DFT results

HSE06 gives Ca on Si's site in α-Si3N4 in P31c (on the 6c site with 4 N neighbours at a mean 1.74 Å) (remark: this charge state isn't settled) a d_min(Ca–N), q = -2 of 2.24 Å and a Δr(Ca) from the lattice site, q = -2 of 2.01 Å.